Computed values

r²SCAN predicts that the (100) face of Mg2Pd3Au in Cmmm has a work function Φ of 4.29 eV.
r²SCAN gives the (12-1) face of Fe7Co4Ga in P-1 a work function Φ of 4.82 eV.